DFT results

With HSE, we obtain for B in an interstitial position (B_{i}) in monoclinic hafnium dioxide (space group P21/c) (spin magnetic moments of 1 and 0 μB in charge states 0 and -1, respectively) (remark: one charge is never the lowest (negative U); one vibration describes it poorly; the host also self-traps holes; such values missed their lab check) an emission FWHM at 0 K for hole capture in charge state -1 of 0.41 eV.

With r²SCAN+rVV10, we obtain for a ferroelectric o-phase (Pca21) Hf0.5Zr0.5O2 (111) layer between two grounded Ru (0001) contacts (6 cation planes thick, ordered alloy, hcp Ru strained to fit the film, abrupt single-domain model, polarization counted from cubic fluorite, polarized from bottom to top, with one O vacancy just above cation plane 1 from the bottom (by its place in the cubic fluorite), on a site that is threefold in the bulk, one per 45 Å², neutral cell) (remark: not checked against measurements) a distance from the vacancy to the nearest Zr atom after relaxation of 2.22 Å, a distance from the vacancy to the nearest Ru atom after relaxation of 2.47 Å, a distance from the vacancy to the nearest O atom after relaxation of 1.92 Å and a distance from the vacancy to the nearest Hf atom after relaxation of 2.17 Å.

Calculations on a pair made of an O monovacancy and H in an interstitial position (V_{O}–H_{i}) in ZnO (zinc(II) oxide) (total magnetic moment 1 μB for q = +2 and 0 μB for q = +1, metastable configuration at q = +1) with r²SCAN (remark: one charge is never the lowest (negative U); the pair isn't bound at some charges; one charge would lose its carrier to a band; such values missed their lab check) yield an energy of the effective phonon mode at charge +2, 1D configuration coordinate for the +2/+1 transition of 12 meV, an E_rel (q = +1, from the q = +2 geometry) of 1.00 eV, a Huang–Rhys factor in charge state +1, starting from the geometry of charge state +2 of 48 and an energy of the effective phonon mode at charge +1, 1D configuration coordinate for the +2/+1 transition of 17 meV.

With ωB97M(2)//PBE0-D3(BJ), we obtain for the gas-phase reaction Al(OtBu)3 + H2S → Al(OtBu)2(SH) + tBuOH (remark: not checked against measurements; the saddle lies below the separated products; the reactants first form a complex; the barrier from the reactants' complex may be much higher) an enthalpy of activation, ΔH‡, at T = 298 K for a single step, with separated reactants as the zero of enthalpy of -21.1 kJ/mol.

With transition-state theory on r²SCAN+rVV10 with PBEsol's prefactor, we obtain for a lone W adatom on the Co-alloyed Ru(0001) surface, with Co in 25% of top-layer sites (remark: not checked against measurements; the added element's arrangement is assumed) a hopping rate per path in the easiest direction at 25 °C of 0.051 s⁻¹, a hopping rate per path in the easiest direction at 100 °C of 28 s⁻¹, a hopping rate per path in the easiest direction at 250 °C of 38000 s⁻¹ and a hopping rate per path in the easiest direction at 400 °C of 2.1e+06 s⁻¹.

With RPBE, we obtain for Ru-for-Si substitution at the Σ11 (113)[1-10] symmetric tilt grain boundary in cubic fluorite-type CoSi2 (one solute per 0.94 nm² of boundary area) (remark: not checked against measurements; the fracture surfaces are metastable) a free-surface minus interface segregation energy per solute atom (Rice-Wang, negative = embrittling), with the solute at its as-cleaved surface site of 0.72 eV.

Calculations on the band of the rock of CH3 bonded to N (mixed with the rock of CH3 bonded to C; rock of CH2 bonded to C and N; the higher in wavenumber of 2 such; 5 modes per cell) at the reacting site after the step Hf(NEtMe)4 → Hf(NEtMe)3* + NEtMe* on bare α-quartz SiO2(0001), closed by siloxane bridges (1.4 nm² surface cell) with r²SCAN+rVV10 (remark: such values missed their lab check in r2SCAN+rVV10; the product may have lower forms) yield an intensity-weighted average harmonic wavenumber of 1220 1/cm and a harmonic freq. (deuterated, H → D) of 1102 1/cm.

Calculations on SiMe3(OMe) adsorbed on bare cubic TaN(100), distorted (non-dissociative adsorption, θ = 0.65 nm⁻²) with r²SCAN+rVV10 (remark: the thin slab distorts; the surface is metastable, as it has a lower form; at best metastable, as a reacted form is lower in r2SCAN+rVV10) yield a q_ads (Bader, net) of -0.04 e and a change in work function on adsorption (ΔΦ) of -0.79 eV.